Calculated properties

1. KAgWCl6 [F-43m]: PBEsol formation energy from the elements -0.9 eV per atom